{"compound": "wurtzite ZnO", "space_group": "P63mc", "system": "+1% uniaxial strain along [11-20]", "method": "PBE", "elastic strain energy [meV per atom]": 0.444, "uniaxial stress (tension positive) [GPa]": 1.157}